First-principles data

Ca4N2BrI (R-3m)
functional: PET-MAD-S 1.6 (machine-learned potential)
V/N: 21.6 Å^3/atom